At the TM level, Sc₃AlO₆ in R-3 shows an effective mass of electrons of 3.01 mₑ.
According to optB88-vdW, Tl₃PS₃ in R3m has an effective mass of electrons of 0.56 mₑ.
According to DFT (PBEsol), MgZn₄Te₅ in I-4m2 has an effective mass of electrons of 0.10 mₑ.
At the mTASK level, CsCuSi2 in P42/mmc shows an effective mass of electrons of 0.40 mₑ.
At the r2SCAN meta-GGA level, K₂MgGeSe₄ in I-42m shows an effective mass of electrons of 0.58 mₑ.
At the HSE06 hybrid DFT level, K₂GaH₅ in P4/mmm shows an effective mass of electrons of 0.41 mₑ.
According to MS-PBEl, LuScTa2O8 in P2 has an effective mass of electrons of 1.94 mₑ.
At the r2SCAN meta-GGA level, BaZnPt2O6 in Amm2 shows an effective mass of electrons of 1.00 mₑ.